First-principles data

Au
functional: PBEsol
density of states within about 0.4 eV of the Fermi energy: 0.304 states/eV per atom
direction-averaged Drude plasma frequency: 8.938 eV
ρ<sub>0λ</sub> averaged over transport directions: 8.356 10⁻¹⁶ Ω m²
experimental value: plasma energy = 8.7 eV

rock-salt ZrC, bismuth incorporated on the zirconium sublattice, 1 in 16
functional: r2SCAN
unit cell dimension a: 4.741 Å
avg. dopant–NN distance (6 neighbors): 2.470 Å
ΔV/V (per-atom volumes): 1.784 %

CuFeCl4 (C2/m), sheet, 1 layer
functional: rev-vdW-DF2
formation energy from the elements: -0.7 eV per atom

rhombohedral Au<sub>6</sub>Cu (R-3m, rhombohedral)
functional: PBE
average volume per atom: 17 Å³/atom